DFT results

Calculations on a single Ru adatom on bare NiSi(010), in the setting Pnma, whose b is the shortest axis with RPBE (remark: the same calculation in r2SCAN+rVV10 missed its lab check on metal adatoms; the thin slab distorts; the surface is metastable, as it has a lower form) yield an E_ads (vs. isolated atom, negative = bound) of -6.337 eV.
Calculations on the etch step (*Si)2(*SiF)Si• + SF6(g) → (*Si)2(*SiF)SiF + SF5(g) (the dangling bond taking F from SF6) on F-terminated Si(100)-(2×1), one F per dimer atom (surface area of 1.18 nm² per cell) with transition-state theory on HSE06-D3(BJ)//r2SCAN+rVV10 with a CCSD(T) cluster correction (remark: this method missed its lab check on barriers; semilocal DFT tends to lower or remove radicals' barriers) yield a log10 r (r in s⁻¹ per free site) from the gas phase at 1 Torr, 25 °C of -10.3, a log10 r (r in s⁻¹ per free site) from the gas phase at 1 Torr, 250 °C of -4.3, a log10 r (r in s⁻¹ per free site) from the gas phase at 1 Torr, 600 °C of -0.9, a base-10 logarithm of the forward rate constant in s⁻¹ at 25 °C, with the adsorbed state as the initial state of -2.9 and a base-10 logarithm of the forward rate constant in s⁻¹ at 250 °C, with the adsorbed state as the initial state of 4.2.
With rev-vdW-DF2 + harmonic transition-state theory, we obtain for Cl ingress at the Si-terminated (111) face of NiSi2 (2.0 Cl nm⁻², initial state: lowest-energy site ≤ 2.58 Å deep, final state: lowest-energy site 2.58–5.16 Å deep) (remark: not checked against measurements; a host atom moved far off its site; metastable, as a structure with a displaced host atom lies over 1 eV lower; a whole plane shifted sideways, so it may depend on the slab's size) a log₁₀[k(200 °C)/s⁻¹] of 2.0, a log₁₀[k(300 °C)/s⁻¹] of 3.9 and a log₁₀[k(400 °C)/s⁻¹] of 5.2.
With rev-vdW-DF2, we obtain for the surface reaction CH3C(N)NCH2O_ads → CH3C(N)NCHO_ads + H_ads on single-crystal Cu(111) (remark: not checked against measurements) a ΔE_rxn (species adsorbed separately) of -0.37 eV.
With DFT (PBEsol), we obtain for the A step (close-packed, with a square microfacet) on the N-ended (111) surface of TiN (space group Fm-3m) (unreconstructed, one layer high, from the vicinal (112) surface with terraces 6.9 Å wide, lowest-energy edge termination in PBEsol at midway chemical potentials, whose least coordinated atom is N with 3 neighbours, with 0.33 fewer N atoms per period than the crystal and its terraces would have, for the Ti atom with 5 neighbours within 2.53 Å) an outward relaxation perpendicular to the vicinal surface relative to the bulk-terminated position of -0.11 angstrom, an average change from bulk in the lengths of bonds to neighboring atoms of -4.2 % and a centre of the occupied d band (εd − EF) of -3.64 eV.
Calculations on the gas-phase reaction e + Si(SiH3)2 → SiH3⁺ + Si(SiH3) + 2e with CCSD(T)//ωB97X-D3(BJ) (remark: not checked against measurements) yield a thermochemical threshold Eth(0 K) of 10.75 eV.
Calculations on N on O's site next to a vacancy of O in beta-Ga2O3 (space group C2/m) (charge 0, spin 1/2, on the O site with 3 Ga at a mean 1.91 Å and the O site with 4 Ga at a mean 2.01 Å, about Cs symmetry, nucleus: O with 4 Ga at 1.88 to 2.07 Å, 1.88 Å from the atom with the most spin) with r2SCAN on HSE06 geometries (remark: this charge is never the stable one; in a test radical the isotropic part was over 25% off the all-electron value) yield an isotropic part of the ¹⁷O hyperfine tensor of -40.1 MHz and an anisotropic part b of the ¹⁷O hyperfine interaction (A∥ = a_iso + 2b) of -7.04 MHz.
With transition-state theory on optB88-vdW//r2SCAN+rVV10, we obtain for the reaction Ru(tmm)(CO)3 → C7H5O3Ru* + H* (by C-H scission; Ru(tmm)(CO)3 = tricarbonyl(trimethylenemethane)ruthenium) at a full inhibitor layer of acetic acid (bound by AcOH + OH* → C2H3O2* + H2O; 5.7 per nm²) on wurtzite CoO(0001) with 5.7 bridging OH per nm² (a model of cobalt's native oxide) (1.40 nm² cell, gas at 10 Pa) (remark: not checked against measurements; from a constrained structure, not a true saddle; the final products' energy is unknown; this method nearly closes the oxide's gap; with estimated vibrations) a log10 of the net turnover frequency in s⁻¹ at 150 °C, neglecting competing reactions of -33.6, a log10 of the net turnover frequency in s⁻¹ at 250 °C, neglecting competing reactions of -27.3 and a log10 of the net turnover frequency in s⁻¹ at 350 °C, neglecting competing reactions of -23.0.